At the DD-PBE0 on HSE06 geometries level, Mo at the Zn position in ZnO (charge +2, spin 1, about C3v symmetry, nucleus: Zn with 4 O at 1.92 to 2.13 Å, 3.05 Å from the atom with the most spin, mean of 3 alike) (remark: the isotropic part lacks core polarization) shows an isotropic hyperfine coupling constant of ⁶⁷Zn of 10.1 MHz and a ⁶⁷Zn dipolar hyperfine coupling T (A∥ = a$_{iso}$ + 2T) of 0.24 MHz.

According to HSE06 hybrid DFT, a Ti–Zn defect pair (Ti$_\text{Al}$–Zn$_\text{Al}$) in AlN (charge -1, spin 1/2, about Cs symmetry, nucleus: Zn with 4 N at 2.00 to 2.05 Å, part of the defect, 2.95 Å from the atom with the most spin) (remark: the isotropic part lacks core polarization) has an isotropic hyperfine coupling constant of ⁶⁷Zn of -0.57 MHz and a ⁶⁷Zn dipolar hyperfine coupling T (A∥ = a$_{iso}$ + 2T) of -0.28 MHz.

At the PBEsol on HSE06 geometries level, a Si–Zn defect pair (Si$_\text{As}$–Zn$_\text{Ga}$) in GaAs (charge -1, spin 1/2, about C3v symmetry, nucleus: Zn with 3 As at 2.43 Å and 1 Si at 2.55 Å, part of the defect, 2.55 Å from the atom with the most spin) (remark: the isotropic part lacks core polarization) shows an isotropic hyperfine coupling constant of ⁶⁷Zn of 7.80 MHz and a ⁶⁷Zn dipolar hyperfine coupling T (A∥ = a$_{iso}$ + 2T) of 8.07 MHz.

According to r2SCAN on HSE06 geometries, Sb on Sn's site next to Zn on Sn's site in rutile SnO2 (space group P42/mnm) (charge +1, spin 1, about C1 symmetry, nucleus: Zn with 5 O at 1.95 to 2.22 Å, part of the defect, 2.29 Å from the atom with the most spin) (remark: the isotropic part lacks core polarization) has an isotropic hyperfine coupling constant of ⁶⁷Zn of -8.46 MHz and a ⁶⁷Zn dipolar hyperfine coupling T (A∥ = a$_{iso}$ + 2T) of 0.98 MHz.

According to r2SCAN on HSE06 geometries, a Li–Zn defect pair (Li$_\text{Zn}$–Zn$_\text{Ga}$) in InGaZnO$_4$ (space group P2/m) (Ga and Zn ordered in rows, charge -1, spin 1/2, about C1 symmetry, nucleus: Zn with 5 O at 1.98 to 2.24 Å, part of the defect, 2.01 Å from the atom with the most spin) (remark: the isotropic part lacks core polarization) has an isotropic hyperfine coupling constant of ⁶⁷Zn of -15.6 MHz and a ⁶⁷Zn dipolar hyperfine coupling T (A∥ = a$_{iso}$ + 2T) of -0.84 MHz.

At the r2SCAN on HSE06 geometries level, a F–Zn defect pair (F$_\text{O}$–Zn$_\text{Al}$) in α-Al$_2$O$_3$ (charge -1, spin 1/2, about C1 symmetry, nucleus: Zn with 3 O at 1.93 to 2.24 Å and 1 F at 2.06 Å, part of the defect and with the most spin) (remark: this charge is never the stable one; the isotropic part lacks core polarization) shows an isotropic hyperfine coupling constant of ⁶⁷Zn of 476 MHz and a ⁶⁷Zn dipolar hyperfine coupling T (A∥ = a$_{iso}$ + 2T) of 7.27 MHz.

At the DD-PBE0 on HSE06 geometries level, F on N's site next to Zn on Ga's site in wurtzite GaN (space group P63mc) (charge 0, spin 1/2, about C1 symmetry, nucleus: Zn with 3 N at 1.96 to 1.98 Å and 1 F at 2.20 Å, part of the defect, 3.43 Å from the atom with the most spin) (remark: this charge is never the stable one; the isotropic part lacks core polarization) shows an isotropic hyperfine coupling constant of ⁶⁷Zn of 2.91 MHz and a ⁶⁷Zn dipolar hyperfine coupling T (A∥ = a$_{iso}$ + 2T) of 1.37 MHz.